Simulation summary

crystal  case  functional  remark  excess stress per face along the cell's 5.04 Å edge (positive if tensile) [N/m]  excess stress per face perpendicular to the cell's 5.04 Å edge (positive if tensile) [N/m]
free-standing HfO2 slab (parent phase: tetragonal P42/nmc, orientation: (110), cation layers: 6)  indexed on a 3.6 × 3.6 × 5.2 Å cell, with 1 × (O replaced by NH) on each face per 26 Å² cell  r2SCAN+rVV10  not checked against measurements; the film left that phase as it relaxed, and what it became depends on the search  -0.30  2.40